Calculated properties

PBEsol+DMFT at 600 K run on monoclinic Ca3Cr2O6 (C2/m), double counting: following, kelvin: 600 finished: magnetic-ion contribution to the states at the poorer edge of the DMFT gap (0 if there is no gap or a wide band sets it) = 79 %, DMFT average long-lived local moment per Cr atom = 2.9 μ_B
DFT-r2SCAN run on trigonal BaSr2MgSi2O8 (P-3m1) finished: heat of formation = -3.27 eV/atom
r2SCAN+rVV10 run on La4NiMn3O12 (C2/m) finished: density = 6.93 g/cc, formation energy with respect to competing phases = 2 meV atom⁻¹, cohesion energy = 6.31 eV/atom
DFT-r2SCAN run on NaLaZn2Sn2 (P63/mmc) finished: calculated energy gap = 0.00 eV